| Crystal | Symmetry | Method | net magnetic moment μ [μB/atom] |
|---|---|---|---|
| Cr3MnAl2 | P4mm | r2SCAN | 0.11 |